reaction Rh(C2H4)2(acac)* → Rh(C2H4)(acac)* + C2H4* on Rh(211) precovered with 5.6 CH3 per nm², 1.78 nm² cell, acac: acetylacetonate
functional: rev-vdW-DF2
remark: DFT didn't follow the whole path
Rh-C bond length in the transition state (breaking bond): 2.65 Å
modulus of the imaginary harmonic frequency of the transition structure on a rigid slab: 22 cm⁻¹
q_Bader(ads) at the TS: -0.26 e
ΔE_ZPE‡ for the forward reaction: -0.04 eV